Computed values

- Sn3GeSi2N8 in Pm, No. 6, under biaxial strain of +2% in the (001) plane, other dimensions fixed: PBE electron effective mass m* 0.20 mₑ